crystal; symmetry; system; theory; result
Au5Cu; P-62m; Ag_Au (next to 9 Au and 3 Cu), sublattice concentration 1/30; r2SCAN+rVV10; ΔE_sub -0.1 eV
Au3Ga4MgSr2; P-4m2; neutral V_Au (5-fold site), cell size N_atoms = 30; HISS; N(E) within ~0.4 eV of E_F 0.383 states/eV per atom
MoCu5; R32; -; EAM (force field); atomic volume 13 A^3/atom
Pd8Rh; I4/mmm; (110) slab, 11.6 Å thick film; MVS; work function Φ 5.0 eV